DFT results

formula	space group	method	cohesion energy [eV per atom]
Fe7TaSe16	R-3	r2SCAN	3.61